Calculated properties

crystal & symmetry & case & functional & remark & result & measured \\
\hline
YSc$_3$HfZrO$_{10}$ & Cm, #8 & - & r2SCAN meta-GGA & - & avg. distance from Y to its 6 NNs 2.237 angstrom; avg. distance from Sc to its 6 NNs 2.147 angstrom & - \\
Ru$_3$Pt & Imm2, #44 & (100) facet, d$_{slab}$ = 4.1 Å & DFT (PBEsol) & - & electronic DOS in a window of about ±0.2 eV centered on the Fermi energy 1.580 states/eV per atom & - \\
ordered Sb$_2$Te$_{1.75}$S$_{1.25}$ & - & freestanding sheet & PBE0@PBE & doubtful & ionization potential 5.71 eV & - \\
TiGeSi & Fdd2, #43 & (010) facet, d$_{slab}$ = 6.5 Å & DFT (PBEsol) & - & specific surface energy 1.95 J/m^2 & - \\
ZrMoS$_4$ & Pmmn, #59 & freestanding sheet, layer count 1 & PBE+D3(BJ) & - & electronic DOS in a window of about ±0.2 eV centered on the Fermi energy 0.577 states/eV per atom & - \\
rock-salt ZrC & Fm-3m & (001) surface, 9.4 Å film & WC & doubtful: it includes the strain energy of another functional's geometry & specific surface energy 1.86 J/m^2 & ZrC (Fm-3m): mean surface energy 0.9 J/m² \\
Li$_2$AgSn$_2$ & I4$_1$/amd, #141 & (001) facet, d$_{slab}$ = 14.9 Å & PBE+D3 & - & work function φ 4.02 eV & - \\
Nb3TiO8 & Cmmm & - & PW91 & doubtful: it includes the strain energy of another functional's geometry & heat of formation -2.76 eV per atom & - \\
InGaAl2As2Sb2 & Fmm2 & - & DFT (PBEsol) & - & avg. distance from In to its 4 NNs 2.718 angstrom & - \\
LiMoC2 & R-3m & Bi substituting for Mo, 1 in 7 & r2SCAN meta-GGA & - & doped-site bond distance d$_{avg}$, averaged over the 6 nearest neighbours 2.377 angstrom & - \\
cubic Na$_3$SbSe$_4$ & I$\bar{4}$3m, #217 & (001) facet, d$_{slab}$ = 11.1 Å & r2SCAN+D4 & - & ionization potential 6.02 eV & - \\
Sn$_2$GeSe$_6$ & C2/m, #12 & freestanding sheet, layer count 1 & PET-OMAD-S+D3(BJ) (machine-learned potential) & - & energy of cleavage 0.59 J/m^2 & - \\
W$_2$Mo & Fmmm, #69 & - & PW91+SOC & - & electronic DOS in a window of about ±0.2 eV centered on the Fermi energy 0.516 states/eV per atom; Fermi-surface average of v$_F$ 6.958 10⁵ m/s & - \\
trigonal Ge3SSeTe (11-20) & #156 & film 6.0 angstroms in thickness & DFT-LDA & - & ionization potential 4.89 eV & - \\
graphite (C) & P6$_3$/mmc, #194 & freestanding sheet, layer count 1 & DFT-LDA & - & energy of cleavage 0.15 J/m^2 & - \\
CoCu$_4$ & C2/m, #12 & - & MEAM (force field) & - & bulk modulus B$_0$ 157 GPa & - \\
Ga$_3$PAs$_2$ & Imm2, #44 & Sn at the P position, site fraction 1/5 & DFT (PBEsol) & - & a 3.992 angstrom; unit cell dimension b 11.87 angstrom; length of lattice vector c 5.649 angstrom; doped-site bond distance d$_{avg}$, averaged over the 4 nearest neighbours 2.566 angstrom; volume change per atom 2.448 % & - \\
WCoAl & P3112 & (0001) surface, 10.7 Å film & DFT-LDA & - & avg. NN distance r$_{NN}$ 2.480 angstrom; film thickness t from the outermost nuclear positions 9.294 angstrom; min. internuclear distance 2.392 angstrom & - \\
W$_3$Ge$_2$Si$_4$ & Fmm2, #42 & (100) facet, d$_{slab}$ = 6.9 Å & r2SCAN meta-GGA & - & electronic DOS in a window of about ±0.2 eV centered on the Fermi energy 0.563 states/eV per atom & - \\
hexagonal-diamond Ge & P6$_3$/mmc, #194 & neutral O in an interstitial position, 36-atom simulation cell, with respect to the elemental phases & DFT (PBE) & doubtful: it includes the strain energy of another functional's geometry & E$_{form}$ -1.03 eV & - \\
2H-SnS2 & P-3m1 & P substituting for S, under +1.6% of biaxial strain in the (0001) plane, 1 in 18 & r2SCAN+D3(BJ) & - & substitutional energy 2.37 eV & - \\
greenockite (CdS) & - & (10$\bar{1}$0) facet, d$_{slab}$ = 3.6 Å & PBE+D3(BJ) & - & specific surface energy 0.47 J/m^2 & - \\
zinc-blende SiC & - & (110) facet, 4.6 Å slab, dangling bonds saturated with H & HSE06@PBE & - & electron affinity (EA) 2.15 eV & - \\
orthorhombic Ag$_3$Sn & - & (100) facet, d$_{slab}$ = 7.2 Å & r2SCAN meta-GGA & - & avg. NN distance r$_{NN}$ 2.940 angstrom; film thickness t from the outermost nuclear positions 5.091 angstrom; min. internuclear distance 2.881 angstrom & - \\
TiGe$_2$ & - & slab model of the (010) surface, thickness ≈ 11 Å, Si substituted for the outermost Ge & DFT (PBEsol) & - & electronic DOS in a window of about ±0.2 eV centered on the Fermi energy 0.527 states/eV per atom & - \\
low cristobalite (SiO$_2$) & - & (001) facet, d$_{slab}$ = 5.3 Å & DFT (PBE) & - & electron affinity (EA) 4.73 eV & SiO2 (amorphous): electron affinity 0.9 eV (300 K, approximate) \\
Tl2Ga2STe3 & Cmcm & - & DFT (PBE) & - & orientationally averaged effective hole mass (harmonic average) 0.551 m_e & - \\
Ti$_7$Nb$_3$Si$_6$ & P$\bar{6}$2m, #189 & Ta at the Ti position (8-fold site), x_Ta = 14.3% & r2SCAN meta-GGA & - & a 7.494 angstrom; length of lattice vector c 5.134 angstrom; doped-site bond distance d$_{avg}$, averaged over the 8 nearest neighbours 2.636 angstrom; volume change per atom 0.883 % & - \\
TaNb3AsP3 & Pmm2 & neutral Ta-on-Nb antisite (next to 2 As and 4 P), 32-atom cell, from the pure elements & DFT (PBE) & - & E$_{form}$ 0.21 eV & - \\
TiAu$_2$ & - & slab model of the (001) surface, thickness ≈ 13 Å, Hg substituted for the outermost Au & r2SCAN meta-GGA & - & computed bandgap energy 0.00 eV & - \\
AgCuNiSn & F$\bar{4}$3m, #216 & - & MACE-MPA-0 (machine-learned potential) & - & bulk modulus B$_0$ 109 GPa & - \\
MnNbO4 & Cmmm & - & DFT (PBE) & not the ground state & largest atomic spin magnetic moment 3.606 μB & - \\